DFT results

Crystal  System  Theory  Remark  Result
α-cristobalite SiO2(101) with an F coverage of 4.9 nm⁻²  etch step (*O)2SiF2 + H(g) → (*O)SiHF2 + *O• (H• breaking the Si-O back bond, from the Si side; once the site has reacted with 1 HF), 1.63 nm² cell  HSE06-D3(BJ)//r2SCAN+rVV10  not checked against measurements; other bonds change too  E(product) − E(separated reactants) 1.81 eV
CCHO* + O* → CCO* + OH* on Ru(10-11)  -  RPBE//rev-vdW-DF2  not checked against measurements  reaction energy for separately adsorbed reactants and products 0.02 eV
β-Si3N4(0001) with 6.0 OH and 6.0 NH per nm²  reaction [C4H12NSi]* + Ru(tmm)(CO)3 → [C4H12NSi]Ru(tmm)(CO)2* + CO (Ru(tmm)(CO)3 = tricarbonyl(trimethylenemethane)ruthenium) at a full inhibitor layer of bis(dimethylamino)dimethylsilane (bound by SiMe2(NMe2)2 + H* → SiC4H12N* + C2H7N; 2.0 per nm²), 1.50 nm² cell  optB88-vdW//r2SCAN+rVV10  not checked against measurements; the slab has a lower form  reaction energy with the products still adsorbed, referenced to the separated reactants 0.59 eV; ΔE_rxn (separated reactants → separated products) 0.76 eV
Mo(110) (clean surface)  reaction MoOCl4 → MoOCl3* + Cl* at a full inhibitor layer of (dimethylamino)trimethylsilane (bound by SiMe3(NMe2) → SiC5H14N* + ½ H2; 2.0 per nm²), less one molecule per cell,, 1.54 nm² cell  rev-vdW-DF2//r2SCAN+rVV10  not checked against measurements  reaction energy with the products still adsorbed, referenced to the separated reactants -6.95 eV
bare amorphous HfO2 substrate  reaction Hf(NMe2)4 → Hf(NMe2)3* + NMe2* (Hf(NMe2)4 = tetrakis(dimethylamido)hafnium), 1.19 nm² cell  optB88-vdW//r2SCAN+rVV10  not checked against measurements; one patch of a glass that a learned potential made; other bonds change too  annealed-surface reaction energy, separated reactants to adsorbed products -4.30 eV
the reaction Si3H8* + Br* → SiH3SiH2SiH2* + HBr* on Si-terminated C49-TiSi2(021) (axes a < c < b)  -  r2SCAN+rVV10//rev-vdW-DF2  not checked against measurements; an adsorbate has partly split  reaction energy for separately adsorbed reactants and products 1.13 eV
the reaction SiI* + H* → HI* + Si* on Si-terminated NbSi2(10-12)  -  r2SCAN+rVV10//rev-vdW-DF2  not checked against measurements; a pose with a barely broken bond is lower  reaction energy for separately adsorbed reactants and products 1.68 eV
bare TiN(100)  reaction HfCp(NMe2)3 → C11H22HfN3* + H* (by C-H scission, with the H going to the surface's N; HfCp(NMe2)3 = (cyclopentadienyl)tris(dimethylamido)hafnium), 1.16 nm² cell  RPBE//r2SCAN+rVV10  not checked against measurements  annealed-surface reaction energy, separated reactants to adsorbed products 2.57 eV
Cu(111) at a terrace loading of 1.1 I/nm²  etch step *CuI + *I → CuI2(g) (the Cu is an adatom, and takes I from the terrace), 0.88 nm² cell  r2SCAN+rVV10  not checked against measurements; the open-shell product is less sure  ΔE_rxn including desorption of the products 3.78 eV; E_des of the gaseous product 3.95 eV
amorphous MoO3 with 4.1 × 10¹⁴ OH/cm² (model of Mo native oxide)  reaction EtOH → OEt* + H* (by O-H scission; EtOH = ethanol), 1.46 nm² cell  rev-vdW-DF2//r2SCAN+rVV10  not checked against measurements; one patch of a glass that a learned potential made  reaction energy with the products still adsorbed, referenced to the separated reactants -0.76 eV
dissociation of CHOH* into COH* and H* on Si-terminated hexagonal MoSi2(10-11)  -  rev-vdW-DF2  not checked against measurements  reaction energy for separately adsorbed reactants and products 0.12 eV
Si(100)-(2×1):H with one H on each dimer atom  etch step (*Ge)2(*SiH)SiH + H(g) → (*Ge)2SiH2 + *SiH• (H• breaking the Si-Si dimer bond; Ge in place of two of the site's Si neighbours), 1.18 nm² cell  ωB97M-V//r2SCAN+rVV10  not checked against measurements  E(product) − E(separated reactants) -1.27 eV
loss of one N(CH3)2 ligand from Al(N(CH3)2)2Cl* to form Al(N(CH3)2)Cl* and N(CH3)2* on aluminum-terminated Al3Ti(110)  -  optB88-vdW//rev-vdW-DF2  this method puts whole depositions too far uphill  reaction energy for separately adsorbed reactants and products 0.07 eV
uncovered (0001) face of alpha-phase Al2O3  reaction CCTBA → CO* + C11H10Co2O5* (dissociative adsorption), 1.37 nm² cell  ωB97M-V//r2SCAN+rVV10  not checked against measurements; its electronic state is in doubt  energy of the product relative to the separated reactants -0.46 eV; reaction energy at the most stable site found, from separated reactants to product -1.03 eV
rearrangement of adsorbed Ta(NH)Cl to adsorbed Ta(HCl)N on the N-terminated (10-11) surface of ε-TaN  -  RPBE//rev-vdW-DF2  this method puts whole depositions too far uphill  reaction energy for separately adsorbed reactants and products 2.50 eV
COH* dissociation to CO* + H* at the (211) surface of iridium  -  r2SCAN+rVV10//rev-vdW-DF2  not checked against measurements  reaction energy for separately adsorbed reactants and products -1.26 eV
the reaction CHCHC(CHC)CHC* + O* → CCHC(CHC)CHC* + OH* on Ni(111)  -  rev-vdW-DF2  not checked against measurements  reaction energy for separately adsorbed reactants and products 0.22 eV
bare W(110)  reaction Hf(MeCp)2Me(OMe) → Hf(MeCp)2(OMe)* + Me* (Hf(MeCp)2Me(OMe) = methoxo(methyl)bis(methylcyclopentadienyl)hafnium) at a full inhibitor layer of acetylacetone (enol) (bound by Hacac → C5H7O2* + ½ H2; 2.7 per nm²), 1.48 nm² cell  r2SCAN+rVV10  not checked against measurements; the inhibitors move aside, over an unknown barrier  reaction energy with the products still adsorbed, referenced to the separated reactants 1.00 eV
CHCO* dissociation into CH* and CO* on Rh(111)  -  optB88-vdW//rev-vdW-DF2  not checked against measurements  reaction energy for separately adsorbed reactants and products -1.13 eV
dissociation of adsorbed CH2CH into C2H2* and H* on Si-terminated Mo3Si(110)  -  rev-vdW-DF2  not checked against measurements  reaction energy for separately adsorbed reactants and products 0.33 eV
C2H5* + O* → C2H4* + OH* on Co(0001)  -  optB88-vdW//rev-vdW-DF2  not checked against measurements  reaction energy for separately adsorbed reactants and products -0.03 eV
surface reaction SiF3I* → SiF2I* + F* on the Si-terminated MnP-type RhSi(011) surface (axes b < a < c)  -  optB88-vdW//rev-vdW-DF2  not checked against measurements  reaction energy for separately adsorbed reactants and products -1.25 eV
surface reaction SiCl2N(C(CH3)(NCH(CH3)2))(CH(CH3)2)(ads) → iPr-amd(ads) + SiCl2(ads) on the Co/Si termination of CoSi2(110)  iPr-amd: N,N'-diisopropylacetamidinate  optB88-vdW//rev-vdW-DF2  not checked against measurements  reaction energy for separately adsorbed reactants and products -0.39 eV
CH3CHCH* → CH3CCH* + H* on Ru/Si-terminated RuSi(110) with the CsCl structure  -  RPBE//rev-vdW-DF2  not checked against measurements  reaction energy for separately adsorbed reactants and products 0.50 eV